Simulation summary

The recoil ejection of N from the surface of pristine Cu(111) after an uptake of 9.1 N atoms nm⁻² (primary knock-on atom N in the topmost position, 3 N–Cu bonds to the slab, directed along the normal toward vacuum, 0.66 nm² cell, 0 K) was studied in r2SCAN, where its mean d_N-Cu to the surface prior to the kick equals 1.79 Å, its net Bader charge of the kicked nitrogen atom prior to recoil equals -1.00 e and its avg. Bader charge (bonded Cu neighbors, pre-kick) equals 0.56 e.